Formula & Symmetry & Case & Method & Remark & Result \\
\hline
Ni7Cu & Fm-3m, #225 & - & DFT-PBEsol & - & bulk elastic modulus 221 GPa \\
FeSi-type RuSi & P213 & - & DFT-PBE & doubtful: the gap is so narrow that the bands may be inverted & mh* (harmonic average over directions) 1.368 m_0 \\
YLaO3 & P-3m1, #164 & +1% biaxial strain in the (10-10) plane & MACE-MPA-0 (machine-learned potential) & - & frequency of the lowest Γ-point optical mode (negative values denote imaginary frequencies) 65.79 cm⁻¹ \\
ZrTaSi2 & Pmm2 & at 2.5 GPa & DFT-PBEsol & - & electronic density of states near the Fermi level (within about 0.4 eV) 0.470 states/eV per atom \\